First-principles data

With r²SCAN, we obtain for a Ga atom (bonded to 4 O at 1.82 to 1.93 Å) in low-density a-InGaZnO4 model with ρ = 5.53 g·cm⁻³ (defect-free, quenched sample 1) (remark: such values missed their lab check; a learned potential made the glass) a nuclear quadrupole coupling constant C_Q of ⁷¹Ga of 18.3 MHz and a ηQ of 0.48.
With rev-vdW-DF2, we obtain for an ordered monolayer of the alkyne C6H10 (R-C≡CH → RCC* + ½ H2, R = butyl) on clean TiN(100) surface (3.74 molecules per nm², 1 per cell) a n(gauche) for the tail bonds of 1 per cell, an average number of bonds to the surface of 1 per molecule and an adsorbate–surface C–Ti bond length of 2.09 Å.
Calculations on a pair made of a missing Ga atom and a missing P atom in 3C-GaP (in its lowest form at each charge) with DD-r2SCAN (remark: not checked against measurements) yield a (0/2−) charge transition level above the VBM of 0.97 eV, a ∂(ε(0/-2) − E_VBM)/∂P of -69 meV/GPa and a pressure coefficient of the energy separation from the (0/-2) level up to the CBM of 51 meV/GPa.
Calculations on one Zn atom inserted into an a-C:H network containing 36% hydrogen (charge 0, mean over cells' lowest sites) with r²SCAN (remark: the glass is a bond-switching model) yield a QTAIM charge of Zn of 0.77 e and a N↑ − N↓ of 0 μB.
Calculations on one Zr atom on free-standing monolayer 1H-WS2 with one S vacancy in the upper face with rev-vdW-DF2 on r2SCAN+rVV10 geometries (remark: not checked against measurements) yield an activation energy for passing through the sheet from above, starting from the landing site of 7.05 eV and an Ea for penetration of the sheet from below, from the landing site of 3.61 eV.
With GGA-PBEsol, we obtain for rock salt AlN with Ga on 33.3% of the cation sites (stress-free, one quasi-random Al32Ga16N48 cell) an a-axis lattice parameter of 4.108 Å.
With ωB97M(2)//PBE0-D3(BJ), we obtain for the gas-phase reaction ZnH(OiPr) → ZnH + OiPr (remark: not checked against measurements) a bond-breaking enthalpy at 298 K of 381.4 kJ mol⁻¹.
With transition-state theory on r2SCAN+rVV10, we obtain for Hf(NO3)4 adsorbed on amorphous MoO3 with 4.1 OH/nm² (model of the native oxide on Mo) (1.46 nm² cell, gas at 10 Pa) (remark: not checked against measurements; one patch of a glass that a learned potential made) a lg θeq for molecular adsorption at 250 °C, with no reactions considered of -4.5.
With r2SCAN+rVV10, we obtain for an adatom of Se on free-standing monolayer GaSe (remark: the same atoms are lower as another defect; not checked against measurements) a binding energy of the free neutral atom to the sheet (positive if bound) of 1.12 eV.
With PBE0-D3(BJ), we obtain for gaseous cyclo[CH(CH2CH3)CH2CH2CH2CH2CH2] a μ of 0.06 D, a HOMO energy of -8.13 eV, a calculated HOMO/LUMO gap, ΔE(H-L) of 8.01 eV, a zero-point vibrational energy (ZPVE) of 595.7 kJ mol⁻¹ and a molar entropy in the standard state at 298 K of 375 J/(mol K).
Calculations on the reaction Sc* + F* + SiI4(g) → ScI* + SiFI3(g) at a top Sc atom (originally bonded to 5 F) on fivefold site of ScF3(100) (1.62 nm² cell) with HSE06-D3(BJ)//r2SCAN+rVV10 (remark: not checked against measurements) yield a reaction energy of the ligand's uptake of -0.48 eV.
With ωB97M-V//ωB97X-D3(BJ), we obtain for gaseous SiCl(py) (name: chloro(pyridine)silicon) (remark: not checked against measurements) an AIE of 5.77 eV.
Calculations on the gas-phase ion-pair formation e⁻ + SiH2FCl → SiH2F⁺ + Cl⁻ + e⁻ with CCSD(T)//ωB97X-D3(BJ) (remark: not checked against measurements) yield a thermochemical threshold Eth(0 K) of 9.41 eV.
With r2SCAN + T-matrix and Boltzmann transport, we obtain for Mg replacing B in zinc-blende BAs (charge -1, no free-carrier scattering, 1e20 defects/cm³) (remark: this method missed its lab check on dopants that give free carriers) a suppression of the phonon thermal conductivity at 300 K of 91 % and a thermal resistivity increment ΔW (300 K) of 7.0 m K/kW.
With r2SCAN+rVV10, we obtain for a single Ru atom adsorbed on a pseudomorphic Ni single layer on Ru(0001) (remark: not checked against measurements; the adatom is metastable, as it's lower once it enters or rearranges the surface; it may sink or react before it hops; it's partly embedded in the top layer; the program warned about an electronic state; the added element's arrangement is assumed) an adatom–substrate atom exchange barrier of 0.249 eV.
With ωB97X-D3(BJ), we obtain for the gas-phase oxidative addition of SiH2Cl2 to IrH(CO)3 to form IrH2(SiHCl2)(CO)3 a product Si-H distance for the bond that was broken of 2.55 Å, a Mayer bond order (MBO) of the cleaved Si–H bond in the product of 0.12, an Ir-Si distance in the product (new bond) of 2.37 Å, an Ir–Si Mayer bond order in the product (new bond) of 0.77, an Ir-H distance in the product (new bond) of 1.62 Å and an Ir–H Mayer bond order in the product (new bond) of 0.74.
Calculations on the RuOBr3⁺ + Br + 2e⁻ channel in electron ionization of gaseous RuOBr4 with ωB97M-V//ωB97X-D3(BJ) (remark: not checked against measurements) yield a thermochemical threshold Eth(0 K) of 10.45 eV.
With r2SCAN+rVV10//rev-vdW-DF2, we obtain for WBr4(a) → WBr3(a) + Br(a) on the W(110) facet (remark: the same calculation in rev-vdW-DF2 missed its lab check; the barrier may be too low, as DFT didn't follow the whole path; a reactant or product has no intact minimum) an activation energy from the adsorbed reactant of 0.18 eV.
Calculations on a sliding α-In2Se3 vdW bilayer (inner cation planes fourfold coordinated, initial stacking AcBbA BcCaB, final stacking AcBbA CaAbC) (under a vertical pressure of 0.5 GPa, sites lettered from the bottom, anions in capitals) with rev-vdW-DF2 (remark: not checked against measurements; a layer's own planes slip at some shifts, so it may keep its form only by symmetry; sensitive to the choice of valence shells) yield a shear domain wall energy (Frenkel-Kontorova model) of 0.707 eV/nm, a Frenkel-Kontorova tensile soliton energy of 1.277 eV/nm and a domain wall width w_tensile (FK model) of 5.51 nm.
Calculations on the B interstitial in bixbyite In2O3 with DD-RSH-CAM + a hydrogenic model with r2SCAN's band mass (remark: a lower state may be missing; the host's gap may be too wide; this method missed its lab check) yield a (3+/2+) charge transition level above the VBM of 3.45 eV, a (3+/2+) charge transition level below the CBM of 0.23 eV, a (2+/+) charge transition level above the VBM of 3.58 eV, a (2+/+) charge transition level below the CBM of 0.10 eV, a (+/0) charge transition level above the VBM of 3.65 eV and a (+/0) charge transition level below the CBM of 0.03 eV.
With r2SCAN-D4/SMD//B3LYP-D4 with no outer waters and a literature proton hydration energy, we obtain for the aqueous equilibrium [TiO(H2O)5]²⁺ + HSO4⁻ + H⁺ ⇌ [Ti(SO4)(H2O)5]²⁺ + H2O (ligand, in any protonation state: sulfate) (remark: not checked against measurements, and ωB97M-V/SMD's mean absolute error on binding constants is 8.1 log units) a decimal logarithm of the equilibrium constant K at 25 °C of -9.7.
Calculations on a Zn atom (bonded to 6 O; 3.42 Å from the defect) at interstitial H (charge +1; as a hydroxyl; nearest metals Zn at 2.5 Å, In at 2.7 Å, Ga at 2.8 Å, Ga at 3.0 Å and In at 3.1 Å) in amorphous 3:1:2 indium-gallium-zinc oxide with LAK on r2SCAN geometries (remark: such values missed their lab check; a learned potential made the glass; the structure isn't a minimum in HSE06) yield a C_Q(⁶⁷Zn) of 16.1 MHz.
Calculations on the gas-phase reaction SiMe(OMe)3 → SiHMe(OMe)2 + HCHO with transition-state theory on r2SCAN-D4//PBE0-D3(BJ) (remark: not checked against measurements) yield a log10 of the HPL rate constant k∞ in s⁻¹ at 200 °C of -19.4, a log10 of the HPL rate constant k∞ in s⁻¹ at 300 °C of -13.8 and a log10 of the HPL rate constant k∞ in s⁻¹ at 400 °C of -9.8.
Calculations on the reaction N-H* + HfCl4 → N-HfCl3* + HCl (first ligand exchange) on amorphous Si3N4 with 4.3 NH2 and 4.3 NH per nm² (1.16 nm² cell) with HSE06-D3(BJ)//r2SCAN+rVV10 (remark: not checked against measurements; its edge-sharing tetrahedra may be unusually reactive; one patch of a glass that a learned potential made) yield a reaction energy after desorption of the gaseous product, relative to the separated reactants of -0.87 eV, a product-complex energy relative to the separated reactants (products adsorbed, not yet desorbed) of -1.30 eV and a ΔE_des of the gaseous product of 0.43 eV.
With transition-state theory on HSE06-D3(BJ)//r2SCAN+rVV10, we obtain for bis(ethylcyclopentadienyl)ruthenium adsorbed on a full inhibitor layer of butyltrihydroxysilane (bound by Si(nBu)(OH)3 → SiC4H11O3* + H*; 2.8 per nm²) on methylated amorphous SiO2 (a model of SiOCH), with 2.8 Si-CH3 and 1.4 OH per nm² (1.45 nm² cell) (remark: not checked against measurements; one patch of a glass that a learned potential made; the slab may have a lower form; with estimated vibrations) an Arrhenius desorption activation energy of the intact molecule at 250 °C of 0.71 eV, a log10 of the rate constant for non-dissociative desorption in s⁻¹ at 150 °C of 9.8, a log10 of the rate constant for non-dissociative desorption in s⁻¹ at 250 °C of 11.4 and a log10 of the rate constant for non-dissociative desorption in s⁻¹ at 350 °C of 12.5.
Calculations on gaseous IrO(C2H4)Cp with PBE0-D3(BJ)//ωB97X-D3(BJ) yield a relative energy of the triplet state (singlet taken as zero) of 2.8 kJ mol⁻¹.
With harmonic transition-state theory on optB88-vdW//rev-vdW-DF2, we obtain for dissociation of adsorbed CH3CHNCH3 into CH3CNCH3* and H* on Al-terminated RuAl(100) (remark: the same calculation in rev-vdW-DF2 missed its lab check on barriers) a log10 of the forward rate coefficient in s⁻¹ at 200 °C of 9.9, a log10 of the forward rate coefficient in s⁻¹ at 300 °C of 10.6, a log10 of the forward rate coefficient in s⁻¹ at 400 °C of 11.0, a 300 °C reverse rate constant per site at unit coverages, log10(k/s⁻¹) of 8.0 and a log10 of the fraction of gas-phase collisions with the surface that lead to reaction at 300 °C of 0.0.
With LAK ΔSCF on r2SCAN geometries, we obtain for an O atom (of a hydroxyl; neighbours Zn at 1.99 Å (which has 4 O), Ga at 2.05 Å (5 O), In at 2.24 Å (4 O); H at 0.977 Å; 0.98 Å from the defect) at interstitial H (charge -1; as a hydroxyl; nearest metals Ga at 2.3 Å, In at 2.4 Å, In at 2.4 Å, Zn at 2.5 Å and Ga at 2.5 Å) in amorphous 2:2:1 indium-gallium-zinc oxide (remark: a learned potential made the glass; it may ionize in a larger cell; metals trap two of the electrons, and in HSE06 such forms are almost never as stable as charge +1; without the cell's charged background, about 0.2 eV higher per unit of positive charge) an O 1s BE shift vs. mean O BE of the defect-free film of 1.08 eV.
Calculations on interstitial H in amorphous In-Zn oxide (In:Zn = 1:5) (charge -1, as a hydroxyl whose O is bonded to Zn at 2.03 Å, Zn at 2.13 Å, In at 2.19 Å, with the next O 1.69 Å from H) with r²SCAN (remark: a learned potential made the glass; this method's wavenumbers just missed their lab check) yield a harmonic ν(O-H) of 2840 cm⁻¹, an O-H bond length of 1.011 Å and a Bader atomic charge of H of 0.62 e.
With BEEF-vdW on rev-vdW-DF2 geometries, we obtain for an ordered monolayer of the phosphonic acid C8H19O3P (R-PO(OH)2 → RPO3* + H2, R = octyl) on bare Co(0001) substrate (3.81 molecules per nm², 1 per cell) (remark: this kind of calculation missed its lab check; such changes were mostly too negative) a change in work function after coating (Δφ) of -0.61 eV.
With ωB97M-V//ωB97X-D3(BJ), we obtain for gaseous SiF (name: fluorosilylidyne radical) an energy of the optimised cation relative to the vertically ionised molecule of -0.11 eV and an E(anion//anion) − E(anion//neutral) of -0.06 eV.
With PW6B95-D3(BJ)//ωB97X-D3(BJ), we obtain for the homogeneous gas reaction in which MoOCl3 and SiH2I2 swap ligands to yield MoOCl2I and SiH2ClI (remark: not checked against measurements) a ΔH_rxn at 298 K of -25.4 kJ mol⁻¹.